Calculated properties

Ir₃VY₂ (R3̄m, rhombohedral), neutral Y_Ir center, 24-atom supercell by r²SCAN => mean outward relaxation of the nearest neighbours around the defect 0.084 Å, maximum host-atom displacement 0.145 Å
As₂HgSn (I4̄2d, tetragonal), Sb_Sn center, 1/8 substitution by PBEsol => energy of substitution 0.84 eV
Br₂CoO₃Sb₂, nanosheet by PBEsol => valence band maximum below the vacuum level 4.92 eV
ScRhZn4 (F-43m), neutral Rh-on-Zn antisite, 24-atom cell, from the pure elements by r²SCAN => formation enthalpy 0.56 eV